DFT results

| Compound | Space group | Method | Result |
|---|---|---|---|
| F3 Pd1 | R-3c | r²SCAN | mean Bader basin volume V_Bader of Pd 12.0 Å^3; mean Bader basin volume V_Bader of F 13.2 Å^3 |
| Bi2 Ca1 Sn2 | R-3m | r2SCAN+rVV10 | worst-axis resistivity scaling figure of merit ρ_0 × λ 271 ×10⁻¹⁶ Ω m² |
| F1 N1 Th1 | R-3m | r2SCAN shifted to the HSE06 gap | refractive index in the long-wavelength limit 2.22; clamped-ion dielectric permittivity ε(∞) 4.91; index of refraction at 589 nm 2.29; double refraction at long wavelengths 0.088; optical anisotropy Δn (589 nm) 0.101; ν_d 23 |
| La6P5Te | C2/m | r2SCAN+rVV10 | interband ε_2 averaged over 800–2500 nm 0.55 |